Ba₂CuAuSb₂ in P6̄m2, (0001) face, terminated by half a plane of Ba over AuSb
functional: r2SCAN+rVV10
workfunction: 1.64 eV

Ni₃Cu in P6̄m2, (101̄1) face, terminated by Ni over Ni and Cu
functional: r2SCAN
workfunction: 4.70 eV

ZrHg3 in Pm-3m, (100) surface, ending in 2 Hg over ZrHg
functional: r2SCAN
workfunction: 3.84 eV

Er₅Au₂Sb in I4/mcm, (101) face, terminated by Au over Er
functional: r2SCAN
workfunction: 3.48 eV

Ca₇In₃O₂ in Cmmm, (001) face, terminated by Ca₅O₂ over Ca₂In₃
functional: r2SCAN
workfunction: 3.14 eV

Y5Ir2In4 in Pbam, (010) surface, ending in In over Y
functional: r2SCAN
workfunction: 3.59 eV

Zr3AlN in Cmcm, (001) surface, ending in Zr over N
functional: r2SCAN
workfunction: 3.48 eV

B2 ScPd, (100) face, terminated by Sc over Pd
functional: r2SCAN
workfunction: 3.60 eV